Formula; Space group; System; Functional; Remark; Magnetic moment [μ_B/atom]
Mn1 Pd3; P6_3/mmc, no. 194; -; TASK; -; 1.27
Co2 Pd1 Pt1; P4/nmm, no. 129; -; MS1; -; 1.08
VCrFe; P4/nmm; -; TM; doubtful; 0.48
CrPt2; Immm; on the lattice of NbPt2; SOGGA; -; 0.62